{"formula": "tetragonal Ta2WAl", "sg": "P4/mmm, no. 123", "xc": "PBEsol", "lowest zone-centre optic mode frequency (negative when imaginary) [cm⁻¹]": 119.1}
{"formula": "tetragonal BaLaPt", "sg": "P4/nmm, no. 129", "xc": "SOGGA", "lowest zone-centre optic mode frequency (negative when imaginary) [cm⁻¹]": 27.46}
{"formula": "Au5Zn4Al", "sg": "P4/mmm", "xc": "PBEsol", "lowest zone-centre optic mode frequency (negative when imaginary) [cm⁻¹]": 34.05}
{"formula": "cubic VRhTe", "sg": "F-43m, no. 216", "xc": "PBEsol", "lowest zone-centre optic mode frequency (negative when imaginary) [cm⁻¹]": 154.1}
{"formula": "monoclinic Cu3HgZn", "sg": "C2/c, no. 15", "xc": "PBEsol", "lowest zone-centre optic mode frequency (negative when imaginary) [cm⁻¹]": 40.07}
{"formula": "monoclinic Hg2Cd3Se3Te2", "sg": "Cm, no. 8", "xc": "Stillinger-Weber (force field)", "lowest zone-centre optic mode frequency (negative when imaginary) [cm⁻¹]": 48.46}
{"formula": "cubic YWF6", "sg": "Fm-3m, no. 225", "xc": "PBEsol", "remark": "doubtful: two programs disagree under PBEsol", "lowest zone-centre optic mode frequency (negative when imaginary) [cm⁻¹]": 56.95}
{"formula": "tetragonal Ba2HfO4", "sg": "I4/mmm, no. 139", "case": "(110) in-plane biaxial strain of +1%, no out-of-plane cell relaxation", "xc": "PBEsol", "lowest zone-centre optic mode frequency (negative when imaginary) [cm⁻¹]": 74.54, "mean clamped-ion dielectric constant": 4.425, "static refractive index n(0) averaged over directions": 2.104}
{"formula": "tetragonal HfTiMoPd", "sg": "P4mm, no. 99", "xc": "PET-OMat-S (machine-learned potential)", "lowest zone-centre optic mode frequency (negative when imaginary) [cm⁻¹]": 102.6}
{"formula": "tetragonal FeCoNi4Zn2C2", "sg": "I4/mmm, no. 139", "xc": "PBEsol", "lowest zone-centre optic mode frequency (negative when imaginary) [cm⁻¹]": 71.55}
{"formula": "orthorhombic Ta7In", "sg": "Cmmm, no. 65", "xc": "PET-OMat-S (machine-learned potential)", "lowest zone-centre optic mode frequency (negative when imaginary) [cm⁻¹]": 84.03}
{"formula": "monoclinic Co2IrPd", "sg": "P21/m, no. 11", "xc": "PBEsol", "lowest zone-centre optic mode frequency (negative when imaginary) [cm⁻¹]": 70.40}
{"formula": "BiNbO4", "sg": "Cmc21", "xc": "MACE-MPA-0 (machine-learned potential)", "lowest zone-centre optic mode frequency (negative when imaginary) [cm⁻¹]": -85.33}
{"formula": "PbMgSeTe", "sg": "P4mm", "xc": "PBEsol", "lowest zone-centre optic mode frequency (negative when imaginary) [cm⁻¹]": -85.11}
{"formula": "tetragonal Ni4Cd3Al", "sg": "I4/mmm, no. 139", "xc": "MACE-MPA-0 (machine-learned potential)", "lowest zone-centre optic mode frequency (negative when imaginary) [cm⁻¹]": 73.63}
{"formula": "Ba2CoPtN", "sg": "P4/mmm", "xc": "HSE06", "remark": "not the ground state; doubtful", "lowest zone-centre optic mode frequency (negative when imaginary) [cm⁻¹]": 49.50}
{"formula": "triclinic C20H14F4O4", "sg": "P-1, no. 2", "xc": "rVV10", "lowest zone-centre optic mode frequency (negative when imaginary) [cm⁻¹]": 34.39}
{"formula": "tetragonal Co2AuSn", "sg": "P4/mmm, no. 123", "case": "(100) in-plane biaxial strain of +2%", "xc": "PBEsol", "lowest zone-centre optic mode frequency (negative when imaginary) [cm⁻¹]": 81.45}
{"formula": "cubic ZnScPdNi", "sg": "F-43m, no. 216", "xc": "PET-OMat-S (machine-learned potential)", "lowest zone-centre optic mode frequency (negative when imaginary) [cm⁻¹]": 113.0}
{"formula": "rhombohedral Mn2Co4AlSn", "sg": "R-3m, no. 166", "xc": "PET-OMat-S (machine-learned potential)", "lowest zone-centre optic mode frequency (negative when imaginary) [cm⁻¹]": 133.8}
{"formula": "TiAu3", "sg": "Pmmn", "xc": "PET-OMat-S (machine-learned potential)", "lowest zone-centre optic mode frequency (negative when imaginary) [cm⁻¹]": 56.03}
{"formula": "hcp Ru", "sg": "P63/mmc, no. 194", "case": "(0001) in-plane biaxial strain of +1.6%, no out-of-plane cell relaxation", "xc": "PBEsol", "lowest zone-centre optic mode frequency (negative when imaginary) [cm⁻¹]": 196.7}
{"formula": "rhombohedral Hf2Pb2C", "sg": "R-3m, no. 166", "xc": "r²SCAN", "lowest zone-centre optic mode frequency (negative when imaginary) [cm⁻¹]": 18.41}
{"formula": "tetragonal TiW4", "sg": "I4/m, no. 87", "xc": "HISS", "lowest zone-centre optic mode frequency (negative when imaginary) [cm⁻¹]": 159.2}
{"formula": "orthorhombic Hf6Zn4CdSi", "sg": "Cmmm, no. 65", "xc": "PBEsol", "lowest zone-centre optic mode frequency (negative when imaginary) [cm⁻¹]": 81.30}
{"formula": "orthorhombic Pt2NiCu9", "sg": "Cmmm, no. 65", "xc": "EAM (force field)", "lowest zone-centre optic mode frequency (negative when imaginary) [cm⁻¹]": 58.21}
{"formula": "Sc5BiSe4", "sg": "Immm", "xc": "PBEsol", "lowest zone-centre optic mode frequency (negative when imaginary) [cm⁻¹]": 46.62}
{"formula": "orthorhombic TiV4", "sg": "Fmmm, no. 69", "xc": "MACE-MPA-0 (machine-learned potential)", "lowest zone-centre optic mode frequency (negative when imaginary) [cm⁻¹]": 58.37}
{"formula": "tetragonal La2Pd4Si4ON", "sg": "P4/mmm, no. 123", "xc": "MACE-MPA-0 (machine-learned potential)", "lowest zone-centre optic mode frequency (negative when imaginary) [cm⁻¹]": 60.40}
{"formula": "SrMnAlIn2", "sg": "P4/mmm", "xc": "PBEsol", "remark": "not the ground state; doubtful", "lowest zone-centre optic mode frequency (negative when imaginary) [cm⁻¹]": 58.89}
{"formula": "Nb2PdS4", "sg": "C2/m", "xc": "r²SCAN", "lowest zone-centre optic mode frequency (negative when imaginary) [cm⁻¹]": 67.88}
{"formula": "orthorhombic SrNi2Ga2", "sg": "Fddd, no. 70", "xc": "HSE06", "lowest zone-centre optic mode frequency (negative when imaginary) [cm⁻¹]": 45.33}